First-principles data

r2SCAN+rVV10 run on InLaSrS₄ (space group P2₁, no. 4) finished: total magnetic moment per atom = 0.0 Bohr magnetons per atom
DFT-r2SCAN run on NaBeN (space group P4/nmm) finished: total magnetic moment per atom = 0.0 Bohr magnetons per atom
r2SCANh run on Al₁₅Cu₈Ag₈TlS₃₂ (space group P4̄, no. 81) finished: total magnetic moment per atom = 0.0 Bohr magnetons per atom
DFT-r2SCAN run on Sr₄KSiS₄ (space group Pban, no. 50) finished: total magnetic moment per atom = 0.0 Bohr magnetons per atom
DFT-r2SCAN run on Sc7Co8Sn7 (space group R3) finished: total magnetic moment per atom = 0.0 Bohr magnetons per atom
DFT-r2SCAN run on RhMgSi (space group Pnma, no. 62) finished: total magnetic moment per atom = 0.0 Bohr magnetons per atom
r2SCAN+rVV10 run on BeBa₂SiO₂N₂ (space group C2/m, no. 12) finished: total magnetic moment per atom = 0.0 Bohr magnetons per atom
r2SCAN+rVV10 run on BiLiSe₂ (space group Fd3̄m, no. 227) finished: total magnetic moment per atom = 0.0 Bohr magnetons per atom
DFT-r2SCAN run on Ti₁₂Li₆Na₂B₃₂I (space group R3̄m, no. 166) finished: total magnetic moment per atom = 0.0 Bohr magnetons per atom
DFT-PBEsol run on Sn₃Ta₃Ti₉C₈As₃ (space group Pm, no. 6) finished: total magnetic moment per atom = 0.0 Bohr magnetons per atom
r2SCAN+rVV10 run on Ba₅Ti₃O₁₂ (space group P4/nmm, no. 129) finished: total magnetic moment per atom = 0.0 Bohr magnetons per atom
DFT-r2SCAN run on GeSiH₂Cl₂ (space group Pmmn, no. 59) finished: total magnetic moment per atom = 0.0 Bohr magnetons per atom